Computed values

We ran LAK on r2SCAN geometries on a Zn atom (bonded to 4 O; to 5 O without the defect; 2.35 Å from the defect) at an O vacancy holding one H (charge -1; as H on metal; the missing O was bonded to 2 In and 2 Zn; nearest metals In at 1.7 Å, Zn at 1.9 Å, Zn at 2.0 Å, Zn at 2.6 Å and Zn at 3.3 Å) in amorphous indium gallium zinc oxide with an atomic ratio of In:Ga:Zn = 1:1:2 (remark: such values missed their lab check; a learned potential made the glass; it may ionize in a larger cell; metals trap two of the electrons, and in HSE06 such forms are almost never as stable as charge +1; includes a lasting rearrangement of the glass) and found that its quadrupole coupling C_Q of ⁶⁷Zn is 31.4 MHz. We ran DFT-r2SCAN on the coherent twin boundary on (111) in Si [Fd-3m] (with 2×10²⁰ free electrons per cm³) and found that its expansion normal to the fault is 0.011 Å. When Cl replacing Si at the (101) twin boundary in C54-phase TiSi2 (1 solute atom per 0.80 nm², axes chosen with a < b < c) is calculated with DFT-r2SCAN (remark: not checked against measurements; the host has moments that may be an artifact), the Rice-Wang change in the work of separation per solute atom (negative if embrittling) (solute left where the cleavage finds it) is -3.39 eV, the change in the work of separation per area (solute left where the cleavage finds it) is -0.68 J/m² and the free-surface segregation energy from a substitutional site in bulk TiSi2 (negative if bound) (solute left where the cleavage finds it) is -3.34 eV. When an As vacancy (charge +1; 7.9 Å into the In0.5Ga0.5As from the interface; nearest its centre are In at 2.1 Å, In at 2.1 Å and Ga at 3.0 Å) in a stack of Al2O3 on cation-terminated In0.5Ga0.5As(001) is calculated with PBEsol on HSE06 geometries (remark: atoms' shifts narrowly missed their lab check; one small model of the interface; the alloy is an ordered stand-in), the initial-state In 3d binding-energy shift caused by the defect (mean over 2 atoms 2.1 Å from the defect's centre) is 0.21 eV, the initial-state Ga 2p binding-energy shift caused by the defect (one atom 3.0 Å from the defect's centre) is 0.57 eV, the initial-state Ga 2p binding-energy shift caused by the defect (one atom 3.1 Å from the defect's centre) is 0.62 eV, the initial-state As 3d binding-energy shift caused by the defect (mean over 2 atoms 3.9 Å from the defect's centre) is 0.27 eV, the initial-state As 3d binding-energy shift caused by the defect (mean over 3 atoms 4.0 Å from the defect's centre) is 0.35 eV and the initial-state As 3d binding-energy shift caused by the defect (one atom 4.1 Å from the defect's centre) is 0.28 eV. We ran r2SCAN-D4//rev-vdW-DF2 on gaseous HfCl4 in the saturated vapor over solid HfCl4 (chain-like P2/c structure with a 2-formula-unit primitive cell) (remark: the same calculation in rev-vdW-DF2 missed its lab check on differences between like compounds; melting and decomposition are ignored) and found that its mole fraction (at the temperature where the vapor pressure is 1 Torr) is 1. When an In atom (bonded to 6 O; to 5 O without the defect; 2.72 Å from the defect) at interstitial H (charge +1; as a hydroxyl; nearest metals Zn at 2.4 Å, Zn at 2.5 Å, In at 2.7 Å, Ga at 3.5 Å and In at 3.6 Å) in a-InGaZnO4 at a low density of 5.24 g/cm³ is calculated with LAK on r2SCAN geometries (remark: such values missed their lab check, which had only other elements; a learned potential made the glass), the quadrupole coupling C_Q of ¹¹⁵In is -237 MHz. We ran DFT-r2SCAN on wurtzite GaN with B on 4.17% of the cation sites ((0001) film at 0% biaxial strain, one quasi-random Ga46B2N48 cell, single domain) (remark: the same calculation in r2SCAN+rVV10 missed its lab check) and found that its piezoelectric constant d33,f of a clamped film (along its normal) is 1.65 pm/V. We ran RPBE on rescaled r2SCAN geometries on a free-standing 3.13 nm thick (100) film of RuAl [Pm-3m] (21 atomic layers, both faces Al-terminated, 300 K, current along [010]) (remark: not checked against measurements) and found that its ballistic conductance per width is 43.9 G₀/nm, its ballistic conductance per cross-sectional area is 1.07 ×10¹⁵ S/m², its ratio to the bulk's ballistic conductance per area is 0.865 and its ratio to the bulk's conductivity (at the same constant relaxation time) is 0.833.